Calculated properties

tetragonal Cu2BiLaO2Se2 [P4mm, #99] was studied in r2SCAN shifted to the HSE06 gap with spin–orbit coupling, where its long-wavelength limit of the optical refractive index n∞ equals 3.22, its electronic part of the relative permittivity (εel) equals 10.4, its real refractive index (589 nm) equals 3.46, its optical birefringence (λ → ∞) equals 0.247, its Δn(589 nm) equals 0.272 and its direct absorption onset at α = 1 μm⁻¹ equals 0.84 eV.

Within r2SCAN, Sc2VIr5B2 [P4/mbm] is found to have a spectral position of the reflectivity minimum of 430 nm and a reflectance at the dip of 50 %.

Within r2SCAN, hexagonal calcium palladium phosphide (Ca2Pd6P3) [P-62m, #189] is found to have a second-order elastic constant C11 of 181 GPa, a second-order elastic constant C12 of 97.3 GPa, a second-order elastic constant C13 of 87.8 GPa, a second-order elastic constant C33 of 185 GPa and a second-order elastic constant C44 of 42.8 GPa.

LiSrTa2O6F [Imma] was studied in r2SCAN, where its density of states effective mass for electrons equals 0.87 m_e, its 300 K effective density of conduction-band states NC equals 2e+19 cm^-3, its energy distance from the lowest conduction band to the next equals 0.04 eV, its hole effective mass equals 3.0 m_e, its valence-band density-of-states effective mass equals 6.2 m_e and its NV (300 K) equals 3.9e+20 cm^-3.

triclinic C15H10O2 [P-1, #2] was studied in r2SCAN+rVV10, where its hole effective mass at 7° from [111] equals 0.92 m_e and its hole effective mass at 13° from [11−1] equals 2.5 m_e.

rhombohedral Sr-Rh-Sn compound Sr2Rh3Sn [R-3m, #166] was studied in r2SCAN, where its average Bader volume per Sr atom equals 17.4 Å3, its average Bader volume per Rh atom equals 22.5 Å3 and its average Bader volume per Sn atom equals 21.1 Å3.

Within r2SCAN shifted to the HSE06 gap, CsBiBrF3 [C2/m] is found to have a direct absorption onset at α = 1 μm⁻¹ of 5.16 eV, a computed energy difference ΔE (absorption onset minus band gap) of 0.29 eV, a direct absorption onset at α = 10 μm⁻¹ of 5.31 eV, an optical absorption coefficient for vertical transitions at a wavelength of 589 nm of 0.00 per μm and an ideal PCE at 0.5 μm absorber thickness (direct transitions only) of 0.0 %.

rhombohedral RbVS2O8 [R-3, #148] was studied in r2SCAN+U, where its on-site magnetic moment m_V equals 1.58 Bohr magnetons.

trigonal MoW2Se2S4 [P3m1, #156] was studied in r2SCAN+rVV10 shifted to the HSE06 gap, where its long-wavelength limit of the optical refractive index n∞ equals 3.36, its electronic part of the relative permittivity (εel) equals 11.3, its real refractive index (589 nm) equals 4.29, its optical birefringence (λ → ∞) equals 0.748, its Δn(589 nm) equals 1.735 and its direct absorption onset at α = 1 μm⁻¹ equals 2.07 eV.

triclinic C17H12Br2N4O2S [P-1, #2] was studied in r2SCAN+rVV10, where its n(C 2p) per atom summed over filled states equals 2.7, its mean energy of the filled carbon 2p states measured from the valence band edge equals -4.83 eV, its n(H 1s) per atom summed over filled states equals 0.7, its mean energy of the filled hydrogen 1s states measured from the valence band edge equals -5.59 eV, its n(O 2p) per atom summed over filled states equals 4.7 and its mean energy of the filled oxygen 2p states measured from the valence band edge equals -3.59 eV.

monoclinic cesium rubidium cerium fluoride (Cs2RbCeF6) [P21/c, #14] was studied in HSE06, where its computed minimum direct band gap equals 3.82 eV.

Within r2SCAN, cubic strontium copper oxide (SrCu7O12) [Im-3, #204] is found to have a volume of 10 Å³ per atom.

Within r2SCAN, tetragonal Sc-Ir-In compound ScIrIn5 [P4/mmm, #123] is found to have a real part of the dielectric constant at a wavelength of 633 nm of -1.0 and an imaginary part of the dielectric function at 633 nm of 25.

monoclinic tantalum beryllium boride (Ta3Be2B4) [C2/m, #12] was studied in r2SCAN, where its formation enthalpy equals -0.7 eV/atom.

Within r2SCAN, orthorhombic zirconium cobalt silicide (Zr2Co2Si) [Cmmm, #65] is found to have a partial DOS of Zr 4d states at EF per eV and Zr atom of 0.85, a partial DOS of Co 3d states at EF per eV and Co atom of 0.60 and a partial DOS of Si 3p states at EF per eV and Si atom of 0.36.

Within HSE06, K2Ce2MnSe6 [C2/m] is found to have a computed minimum direct band gap of 1.42 eV.